DFT results

Compound, Space group, System, Functional, Remark, ΘD (elastic) [K]
Cu4Ag2Al9, C2/m, -, PET-MAD-S 1.6 (machine-learned potential), -, 364.3
Ga2Al3As4Sb, Imm2, -, PET-OMat-S (machine-learned potential), -, 330.9
CaAu3Ni2, P6/mmm, -, r2SCAN, -, 266.4
Fe2Mn, Cmcm, -, LDA, -, 675.4
ordered Sn0.5Si6.5C, P-42m, -, r2SCAN, -, 632.9
ScInGe, Cmcm, -, r2SCAN, -, 288.9
InGa3P2Sb2, Cmm2, -, SG4, -, 283.5
MnFe2Al, F-43m, -, r2SCAN, not the ground state, 458.2
LiIrS2, P-3m1, -, LDA, -, 346.8
Hf2BiAs, R-3m, -, AM05, -, 236.3
Ag2CaCl4, C2/m, at the lattice parameters of Ag2CaBr4, GFN1-xTB (tight binding), -, 156.7
Ba2TiOS3, Immm, at the lattice parameters of Ba2HfOS3, PBEsol, -, 308.2
Ta4WCr3N4, Amm2, -, PBEsol, -, 545.0
LaPdAs, P-6m2, -, PBEsol, -, 275.0
CsPbSb, P63mc, -, vdW-DF-C09, -, 131.0
Mn16GaGe, C2/m, -, PBEsol, -, 535.1